First-principles data

Crystal, Symmetry, Method, E_f [eV/atom]
ZrSi2C3, Imm2, RPA@r2SCAN, -0.10
GdSc₄, I4/mmm, PET-OMat-S (machine-learned potential), 0.06